{"compound": "MoTa", "space_group": "Cmmm", "method": "r²SCAN", "mean atomic volume [Å³/atom]": 16.7}